Simulation summary

P_In point defect close to the Al₂O₃/InP(001) interface, In-terminated on the InP side, d = 0.4 Å from interface 1 on the InP side, upper InP (001) face with cation termination contacting Al₂O₃, 3×O + 2×P coordination by HSE06 (remark: one site in one model; shallow levels aren't counted; includes a wider rearrangement of the stack; a charge may be bound only by the small cell) -> energetically favoured charge state with E_F at the top of the InP valence band 2 e, stable charge q at the InP conduction-band edge Fermi level position 0.00 e